Simulation summary

InGaZnO₄ in the amorphous state, Ga atom (bonded to 4 O; 2.92 Å from the defect) at interstitial H (charge +1; as a hydroxyl; nearest metals In at 2.5 Å, In at 2.7 Å, Ga at 2.7 Å, Ga at 2.9 Å and In at 3.1 Å)
functional: DFT (r2SCAN)
remark: not checked against measurements; a learned potential made the glass; without the cell's charged background, about 0.2 eV higher per unit of positive charge; with the core hole its sign may differ
initial-state chemical shift of the Ga 1s binding energy from its mean in the defect-free film: 0.24 eV
initial-state ΔBE(Ga 1s) vs. the same atom without the defect: 0.08 eV

non-crystalline In–Ga–Zn oxide with [In]:[Ga]:[Zn] = 2:1:2, Ga atom (bonded to 4 O; 3.27 Å from the defect) at interstitial H (charge -1; as a hydroxyl; nearest metals Ga at 2.3 Å, In at 2.4 Å, In at 2.6 Å, Zn at 2.7 Å and In at 2.9 Å)
functional: DFT (r2SCAN)
remark: not checked against measurements; a learned potential made the glass; metals trap two of the electrons, and in HSE06 such forms are almost never as stable as charge +1; without the cell's charged background, about 0.2 eV higher per unit of positive charge; with the core hole its sign may differ
initial-state chemical shift of the Ga 1s binding energy from its mean in the defect-free film: 0.22 eV
initial-state ΔBE(Ga 1s) vs. the same atom without the defect: 0.09 eV

non-crystalline In–Ga–Zn oxide with [In]:[Ga]:[Zn] = 1:1:4, Ga atom (bonded to 5 O; 3.99 Å from the defect) at an O vacancy holding two H (charge 0; as two H on metals; the missing O was bonded to 1 Ga and 2 Zn; nearest metals Zn at 1.8 Å, Zn at 1.9 Å, Ga at 2.4 Å, Zn at 3.3 Å and Ga at 3.3 Å)
functional: DFT (r2SCAN)
remark: not checked against measurements; a learned potential made the glass; with the core hole its sign may differ
initial-state chemical shift of the Ga 1s binding energy from its mean in the defect-free film: -0.38 eV
initial-state ΔBE(Ga 1s) vs. the same atom without the defect: -0.05 eV

amorphous gallium zinc oxide with an atomic Ga:Zn ratio of 5:1, Ga atom (bonded to 4 O; 3.95 Å from the defect) at interstitial H (charge -1; as a hydroxyl; nearest metals Ga at 2.3 Å, Zn at 2.4 Å, Ga at 2.5 Å, Ga at 2.6 Å and Ga at 2.7 Å)
functional: DFT (r2SCAN)
remark: not checked against measurements; a learned potential made the glass; metals trap two of the electrons, and in HSE06 such forms are almost never as stable as charge +1; includes a lasting rearrangement of the glass; without the cell's charged background, about 0.2 eV higher per unit of positive charge; with the core hole its sign may differ
initial-state chemical shift of the Ga 1s binding energy from its mean in the defect-free film: 0.20 eV
initial-state ΔBE(Ga 1s) vs. the same atom without the defect: 0.02 eV